Task: estimate the PBEsol result for Si: the Si(001) surface with 1 C, 1 O and 2 H added, and 1 Si removed, structure b71b58.
Answer: total energy change from the initial state -3.81 eV